Simulation summary

Formula; Space group; System; Method; Remark; Result; lab value
tetragonal CaSnTe2; P4/mmm; gap: own, wavelength: 589, thickness: 500; r²SCAN+rVV10 with independent particles and r²SCAN+rVV10's gap, at long wavelengths; -; "long-wave refractive index by independent particles 4.74; long-wave birefringence by independent particles 0.373"; -
hexagonal CaIn2P2; P63/mmc; -; r²SCAN; -; "density-of-states mass of the electrons 0.60 mₑ; electron mass in the lightest direction 0.22 mₑ; electron mass in the heaviest direction 0.34 mₑ; electrons' distance to the next band at their edge 0.32 eV; density-of-states mass of the holes 0.38 mₑ; hole mass in the lightest direction 0.09 mₑ"; -
Li2ScBe3Si3; P-6m2; -; r²SCAN; -; formation energy -0.21 eV per atom; -
monoclinic Mg4BeSi10O25; Cc; -; r²SCAN; -; "density 2.43 g/cm³; energy above competing phases 41 meV/atom"; -
cubic Zr3InC; Pm-3m; -; r²SCAN; -; "share of sunlight that a flat surface absorbs 50 %; plasmonic quality −ε1/ε2 at 633 nm 0.00; reflectance at 633 nm 46 %; transmittance of daylight through a film 10 nm thick 20 %; contrast of the reflectance between polarisations at 633 nm 0 points; mean ε2 of the transitions between bands from 800 to 2500 nm 17.7"; -
orthorhombic CsBiHgSe3; Cmcm; gap: own, wavelength: 2000, thickness: 500; r²SCAN+rVV10 with independent particles and r²SCAN+rVV10's gap; -; electronic permittivity by independent particles 9.44; -
cubic Ba3PbCl8; Pm-3m; -; r²SCAN+rVV10; -; "density 4.01 g/cm³; energy above competing phases 26 meV/atom; cohesive energy 4.30 eV/atom"; -
chalcopyrite lithium gallium telluride; I-42d; -; DD-r²SCANH with spin-orbit coupling; -; excess of the least direct gap over the band gap by DD-r2SCANH 0.19 eV; -
monoclinic nickel ditelluride (NiTe2); C2/c; -; r²SCAN+rVV10; -; "density 6.08 g/cm³; energy above competing phases 220 meV/atom; cohesive energy 3.33 eV/atom"; NiTe2 (melonite, P-3m1): density = 7.575 g/cm³ (X-ray density)
tetragonal thulium oxyiodide (TmOI); P4/nmm; -; HSE; 4f levels left out; theoretical least direct gap 4.61 eV; -
orthorhombic Ta6NbAl; Pmm2; -; r²SCAN; -; magnetic moment 0.00 μB per atom; -
triclinic In3Al3Si5O16; P1; -; r²SCANh; -; theoretical band gap 3.05 eV; -
trigonal LuScAl2O6; P31m; spin-restricted; r²SCAN; -; volume 10.7 Å³ per atom; -
orthorhombic Ti2MoGa; Cmcm; -; r²SCAN; -; magnetic moment 0.00 μB per atom; -
orthorhombic Y2Ga3; Cmcm; -; r²SCAN; -; "density 5.81 g/cm³; energy above competing phases 0 meV/atom; cohesive energy 4.12 eV/atom; states at Fermi level 0.42 per eV per atom"; -
Na2TlAlS4; I-4; -; HSE; -; formation energy -1.00 eV per atom; -